DFT results

With MACE-MPA-0 (machine-learned potential), we obtain for Ru2MnTi in P4/mmm, #123 a wavenumber of the lowest-lying optical phonon at the Brillouin zone centre (negative if imaginary) of 146.0 1/cm.
Calculations on TaAu2 in P6/mmm with DFT-PBEsol yield a D_calc of 18.72 g/cm^3, a mean NN distance of 2.698 angstrom, a length of lattice vector a of 4.628 angstrom, a c-axis lattice parameter of 2.750 angstrom and a mean bond length between the Ta site and its 14 nearest neighbours of 2.968 angstrom.